Computed values

Task: estimate the r²SCAN result for Sc2Au4ZnIn (R-3m).
Answer: density of electronic states at εF 0.44 per eV per atom

Task: estimate the r²SCAN result for YSc₄Se₆ (yttrium scandium selenide) (Cmcm, #63).
Answer: density of electronic states at εF 0.39 per eV per atom

Task: estimate the r²SCAN result for CaPt2GaAl (I-4m2).
Answer: density of electronic states at εF 0.40 per eV per atom

Task: estimate the r²SCAN result for Ca2NbIr4Ge3 (P-4m2).
Answer: density of electronic states at εF 0.67 per eV per atom

Task: estimate the r²SCAN result for LaNiAgSi2 (P4/nmm).
Answer: density of electronic states at εF 0.32 per eV per atom

Task: estimate the r²SCAN result for ScHfGe₂ (scandium hafnium germanide) (Amm2, #38).
Answer: density of electronic states at εF 0.34 per eV per atom

Task: estimate the r²SCAN result for intermetallic NiIr₃ (P6̄m2, #187).
Answer: density of electronic states at εF 1.10 per eV per atom

Q: What does r²SCAN give for intermetallic Pd₂AuZn₃ (P4/mmm, #123)?
A: The density of electronic states at εF is 0.28 per eV per atom.